Calculations on Zn₂MnTa₂O₈ (space group No. 15) with r2SCAN + SOC yield a magnetocrystalline anisotropy constant of 0.020 MJ/m³ and an E_MCA of 0.018 meV per magnetic atom. With r2SCAN, we obtain for the 121Sb Mössbauer spectrum of La₂Ni₄PdSb₃ (space group No. 115) a mean isomer shift δ with respect to InSb of 2.06 mm/s. Calculations on Y₃Pd₄Si₄ (space group No. 71) with r2SCAN yield an average Bader volume of Y of 14.7 Å^3, an average Bader volume of Pd of 19.5 Å^3 and an average Bader volume of Si of 18.5 Å^3. With r2SCAN, we obtain for Zr₂Pd₄Al₃ (space group No. 12) a Fermi-level density of states of 0.48 per eV per atom.